DFT results

Cd₂As₂PI in No. 15
functional: r2SCAN+rVV10
mean Bader charge (Cd): 0.66 e
mean Bader charge (As): -0.18 e
mean Bader charge (P): -0.42 e
mean Bader charge (I): -0.54 e

Sr₃Rh₄Sb₄ in No. 71
functional: DFT-r2SCAN
mean Bader charge (Sr): 1.42 e
mean Bader charge (Rh): -0.78 e
mean Bader charge (Sb): -0.28 e

Sc5Ir4Pt in P4/mmm
functional: DFT-r2SCAN
mean Bader charge (Sc): 1.64 e
mean Bader charge (Ir): -1.67 e
mean Bader charge (Pt): -1.54 e

ZnHf₄N₃ in No. 194
functional: DFT-r2SCAN
mean Bader charge (Zn): -1.08 e
mean Bader charge (Hf): 1.78 e
mean Bader charge (N): -2.01 e

CsTlTiTe3 in C2/c
functional: r2SCAN+rVV10
mean Bader charge (Cs): 0.78 e
mean Bader charge (Tl): 0.45 e
mean Bader charge (Ti): 1.52 e
mean Bader charge (Te): -0.92 e

Y₃ScIr₈ in No. 160
functional: DFT-r2SCAN
mean Bader charge (Y): 1.74 e
mean Bader charge (Sc): 1.66 e
mean Bader charge (Ir): -0.86 e

MgTiPt₄Zn₂ in No. 123
functional: DFT-r2SCAN
mean Bader charge (Mg): 1.64 e
mean Bader charge (Ti): 1.65 e
mean Bader charge (Pt): -1.10 e
mean Bader charge (Zn): 0.55 e

Nb₅Pd₄As₄ in No. 87
functional: DFT-r2SCAN
mean Bader charge (Nb): 1.01 e
mean Bader charge (Pd): -0.38 e
mean Bader charge (As): -0.87 e

Y₂Mg₃Rh₂ in No. 12
functional: DFT-r2SCAN
mean Bader charge (Y): 1.55 e
mean Bader charge (Mg): 1.07 e
mean Bader charge (Rh): -3.15 e

VPO4 in P63mc
functional: r2SCAN+U
mean Bader charge (V): 2.06 e
mean Bader charge (P): 3.94 e
mean Bader charge (O): -1.50 e

SrO₂ (strontium peroxide) in No. 139
functional: DFT-r2SCAN
mean Bader charge (Sr): 1.64 e
mean Bader charge (O): -0.82 e

spinel Ni₃O₄
functional: r2SCAN+U
mean Bader charge (Ni): 1.43 e
mean Bader charge (O): -1.07 e